At the ωB97X-D3(BJ) level, the transition state of the gas-phase ligand exchange Zn(CH3)2 + Zn(C2H5)2 → Zn(C2H5)(CH3) + Zn(C2H5)(CH3) (singlet path) shows an imag. freq. (abs. value) of 44 cm⁻¹ and a Hirshfeld charge of the first reactant fragment of -0.01 e.
At the rev-vdW-DF2 level, CH3CH(CH3)NCH/CoAl(110) with mixed Al/Co termination (remark: this method missed its lab check) shows an E_f [CH4(g)/NH3(g)/H2(g) reference] of 2.25 eV.
According to r2SCAN, GaN (wurtzite), Ca content 8.33% and Zr content 8.33% of cation sites (unstressed, disorder represented by a single Ga40Ca4Zr4N48 quasirandom cell) (remark: not checked against measurements) has a lattice constant a of 3.273 Å and a cell parameter c of 5.239 Å.
At the r²SCAN on r²SCAN+rVV10 geometries level, an O atom (in C3H6O2; bonded to H and C) of reacted EtCOOH (turned into C4H9O2 (with CH3 from the slab, on Si)) on (101)-oriented α-cristobalite SiO2 with surface concentrations of 2.4 × 10¹⁴ OSi(CH3)3/cm² and 2.4 × 10¹⁴ OH/cm² (surface concentration Γ = 0.61 nm⁻²) (remark: one of several forms of this termination; other products may be lower) shows an initial-state Bader charge of O (no core hole) of -1.18 e, a final-state Bader charge of O, including the core-hole charge of -0.71 e and a gain in QTAIM electron population of the adsorbate due to the core hole (exaggerates the charge transfer) of 0.26.
According to HSE06 on r²SCAN geometries, an O atom (bonded to 1 In and 3 Zn; to 3 Zn without the defect; 3.54 Å from the defect) at an O vacancy holding one H (charge +1; as H on metal; the missing O was bonded to 2 In and 2 Zn; nearest metals Zn at 2.0 Å, In at 2.2 Å, Zn at 2.2 Å, In at 2.3 Å and Ga at 3.7 Å) in amorphous indium gallium zinc oxide with an atomic ratio of In:Ga:Zn = 5:1:6 (remark: such values missed their lab check; a learned potential made the glass) has a ¹⁷O quadrupole coupling constant (C_Q) of -2.24 MHz.
At the r²SCAN+rVV10//rev-vdW-DF2 level, SiBrCl3(ads) → SiCl3(ads) + Br(ads) on C54-TiSi2(131) (Si/Ti termination, a < b < c) (remark: the same calculation in rev-vdW-DF2 missed its lab check; no saddle was found on the path) shows an energy barrier of the proposed pathway from the adsorbed reactant of 0.01 eV and a peak energy of the proposed reaction pathway with respect to the gaseous reactant of -0.91 eV.
According to ωB97M-V//ωB97X-D3(BJ), the gas-phase dissociative ionization e⁻ + As(iPr)Cl2 → AsCl2⁺ + iPr + 2 e⁻ (remark: not checked against measurements) has a reaction threshold energy from thermochemistry at 0 K of 11.11 eV.
At the LAK + Landauer transport level, the Σ59 (7-13)[11-2] symmetric tilt grain boundary in rock-salt TaC (remark: the same calculation in r2SCAN missed its lab check on pure metals' clean boundaries) shows an area-specific resistance of 1.37 fΩ m², a mean electron reflectivity of 59.1 % and an area-normalised Landauer conductance, G/A of 0.4309 ×10¹⁵ S/m².